Formula	System	Theory	Remark	Initial-state chemical shift of the Zn 1s binding energy from its mean in the defect-free film [eV]	Defect-induced initial-state shift in the Zn 1s binding energy of the same atom [eV]
amorphous InGaZnO4 quenched at 3 K/ps	Zn atom (bonded to 4 O; 3.66 Å from the defect) at interstitial H (charge -1; as H on metal; nearest metals Zn at 1.7 Å, In at 2.0 Å, Ga at 2.4 Å, Zn at 3.0 Å and Ga at 3.1 Å)	DFT-r2SCAN	not checked against measurements; a learned potential made the glass; usually not the lowest form at this charge; without the cell's charged background, about 0.2 eV higher per unit of positive charge; with the core hole its sign may differ	0.21	-0.09
non-crystalline In–Ga–Zn oxide with [In]:[Ga]:[Zn] = 4:2:3	Zn atom (bonded to 4 O; 2.34 Å from the defect) at interstitial H (charge +1; as a hydroxyl; nearest metals Zn at 2.3 Å, Zn at 2.4 Å, Zn at 2.8 Å, In at 2.9 Å and Zn at 2.9 Å)	DFT-r2SCAN	not checked against measurements; a learned potential made the glass; without the cell's charged background, about 0.2 eV higher per unit of positive charge; with the core hole its sign may differ	-0.16	-0.12
non-crystalline In–Ga–Zn oxide with [In]:[Ga]:[Zn] = 1:3:2	Zn atom (bonded to 4 O; 3.65 Å from the defect) at interstitial H (charge +1; as a hydroxyl; nearest metals Zn at 2.2 Å, Zn at 2.4 Å, Ga at 2.4 Å, Zn at 2.5 Å and Zn at 2.5 Å)	DFT-r2SCAN	not checked against measurements; a learned potential made the glass; without the cell's charged background, about 0.2 eV higher per unit of positive charge; with the core hole its sign may differ	0.11	0.16
non-crystalline In–Ga–Zn oxide with [In]:[Ga]:[Zn] = 1:1:4	Zn atom (bonded to 3 O; 3.77 Å from the defect) at interstitial H (charge +1; as a hydroxyl; nearest metals Zn at 2.3 Å, Zn at 2.5 Å, Zn at 2.5 Å, In at 2.6 Å and Ga at 2.7 Å)	DFT-r2SCAN	not checked against measurements; a learned potential made the glass; without the cell's charged background, about 0.2 eV higher per unit of positive charge; with the core hole its sign may differ	1.11	0.00
amorphous oxide of Ga and Zn in the atomic ratio 1:2	Zn atom (bonded to 4 O; 3.72 Å from the defect) at an O vacancy (charge 0; the missing O was bonded to 2 Ga and 1 Zn; nearest metals Ga at 1.6 Å, Ga at 1.6 Å, Zn at 2.9 Å, Zn at 3.4 Å and Zn at 3.4 Å)	DFT-r2SCAN	not checked against measurements; a learned potential made the glass; includes a lasting rearrangement of the glass; with the core hole its sign may differ	0.27	-0.10
amorphous oxide of In and Zn in the atomic ratio 1:5	Zn atom (bonded to 4 O; 2.92 Å from the defect) at an O vacancy (charge 0; the missing O was bonded to 1 In and 3 Zn; nearest metals Zn at 1.7 Å, Zn at 1.8 Å, Zn at 2.1 Å, In at 2.2 Å and Zn at 2.9 Å)	DFT-r2SCAN	not checked against measurements; a learned potential made the glass; it may ionize in a larger cell; with the core hole its sign may differ	0.32	0.14
amorphous oxide of In and Zn in the atomic ratio 1:1	Zn atom (bonded to 4 O; 3.37 Å from the defect) at an O vacancy holding one H (charge +1; as H on metal; the missing O was bonded to 3 In and 1 Zn; nearest metals Zn at 1.9 Å, In at 2.2 Å, In at 2.6 Å, In at 2.7 Å and Zn at 2.7 Å)	DFT-r2SCAN	not checked against measurements; a learned potential made the glass; without the cell's charged background, about 0.2 eV higher per unit of positive charge; with the core hole its sign may differ	0.32	-0.02
amorphous oxide of In and Zn in the atomic ratio 1:3	Zn atom (bonded to 4 O; 3.10 Å from the defect) at an O vacancy (charge 0; the missing O was bonded to 3 In and 1 Zn; nearest metals In at 2.0 Å, In at 2.0 Å, In at 2.7 Å, Zn at 2.7 Å and Zn at 2.9 Å)	DFT-r2SCAN	not checked against measurements; a learned potential made the glass; it may ionize in a larger cell; with the core hole its sign may differ	0.11	0.14
amorphous In-Ga-Zn oxide (In:Ga:Zn = 2:1:1)	Zn atom (bonded to 4 O; 3.46 Å from the defect) at an O vacancy holding two H (charge 0; as two H on metals; the missing O was bonded to 1 In, 1 Ga and 2 Zn; nearest metals In at 1.9 Å, Ga at 2.0 Å, Zn at 2.1 Å, Zn at 2.2 Å and Zn at 3.6 Å)	DFT-r2SCAN	not checked against measurements; a learned potential made the glass; with the core hole its sign may differ	-0.03	-0.04